DFT results

orthorhombic RbGaSb₄ in Pnma, temperature: 600, bands: hse06, carriers: electrons, doping: 19 by AMSET without the carriers' screening of phonons (r2SCAN's bands fitted to HSE06's, with spin-orbit coupling) -> polar optical phonon scattering rate of electrons in the pure crystal at 600 K 28.8 per ps, thermoelectric power from AMSET for 10¹⁹ electrons/cm³ at 600 K -252 μV K⁻¹
rhombohedral K₂Na₂Sn₂Sb₂IBr in R3m, temperature: 600, bands: hse06, carriers: electrons, doping: 19 by AMSET without the carriers' screening of phonons (r2SCAN's bands fitted to HSE06's, with spin-orbit coupling) -> polar optical phonon scattering rate of electrons in the pure crystal at 600 K 135.7 per ps, thermoelectric power from AMSET for 10¹⁹ electrons/cm³ at 600 K -438 μV K⁻¹